DFT results

crystalline Zr3Ti on amorphous HfSiO4 with 4.5 O/nm² between them by r2SCAN (remark: a learned potential made the glass; this method failed its lab check) → effective work function of the metal on the dielectric 3.716 eV
Lu3Pt/a-Al2O3 stack by r2SCAN (remark: a learned potential made the glass; this method failed a lab check: effective work function on HfO₂) → effective work function of the metal on the dielectric 3.349 eV
Cu3Hf/a-Al2O3 stack by r2SCAN (remark: a learned potential made the glass; this method failed a lab check: effective work function on HfO₂) → effective work function of the metal on the dielectric 4.039 eV
crystalline Hf3WN4/a-HfO2 stack, with 2 O/nm² at the interface by r2SCAN (remark: a learned potential made the glass; this method failed its lab check) → effective work function of the metal on the dielectric 3.781 eV
W3Ni/a-ZrO2 stack by r2SCAN (remark: a learned potential made the glass; this method failed a lab check: effective work function on HfO₂) → effective work function of the metal on the dielectric 4.113 eV
crystalline TaZrN2/a-HfO2 stack by r2SCAN (remark: a learned potential made the glass; this method failed its lab check) → effective work function of the metal on the dielectric 4.062 eV
CaSr on amorphous ZrO2 by r2SCAN (remark: a learned potential made the glass; this method failed a lab check: effective work function on HfO₂) → effective work function of the metal on the dielectric 3.540 eV
crystalline Ta3HfC4/a-HfO2 stack, with 2 O/nm² at the interface by r2SCAN (remark: a learned potential made the glass; this method failed its lab check) → effective work function of the metal on the dielectric 4.759 eV